Simulation summary

monoclinic NaMn2FeO6 [C2/m] by PBE0 => calculated band-gap energy 3.86 eV
Zn3N2 [P-3m1] by r²SCAN => net magnetization 0.00 μ_B/atom
orthorhombic Cs2NaGaAs2 [Ibam] by HSE06+D3 => calculated band-gap energy 1.96 eV
cubic protactinium monocarbide (PaC) [Fm-3m] by r²SCAN => average surface energy of the equilibrium crystal shape 1.44 J/m2, flatness of the minimum-surface-energy crystal shape 1, particle elongation (Gibbs–Wulff construction) 1, formation energy of a 5 nm nanoparticle -0.359 eV/atom
CoMn2V3O8 [R-3m] by r²SCAN => cell volume per atom 10.8 Å³/atom
2H-tantalum diselenide [P6_3/mmc] by vdW-DF-cx => heat of formation -0.82 eV/atom
trigonal MnScReO7 [P-3] by r2SCAN+U+rVV10 (remark: the magnetic order is undecided) => largest atomic magnetic moment 2.62 Bohr magnetons, spontaneous magnetization 0.28 T, lowest energy among non-FM spin configurations, referenced to FM 0.0 meV per magnetic atom
orthorhombic BaTmCuS3 [Cmcm] by HSE (remark: 4f levels left out) => calculated lowest direct bandgap 2.33 eV, calculated band gap with SOC 2.07 eV
monoclinic Ta2S3 [P2_1/m] by r²SCAN => ρ_calc 8.53 g/cm³, energy relative to competing phases 64 meV atom⁻¹, cohesive energy (E_coh) 6.11 eV/atom, density of states at the Fermi level 0.45 per eV per atom
rhombohedral Ni2GeSi3 [R-3m] by r²SCAN => heat of formation -0.28 eV/atom
orthorhombic AgPSe(011) slab [Pnma] by r²SCAN => surface energy 0.26 J/m2
K3Nb4W18Bi4 [P4/mmm] by r2SCAN+rVV10 => net magnetization 0.00 μ_B/atom